First-principles data

r²SCAN gives LaZr4Se8 (space group R-3m) a unit-cell edge length a of 7.590 angstrom and a unit-cell parameter c of 21.26 angstrom.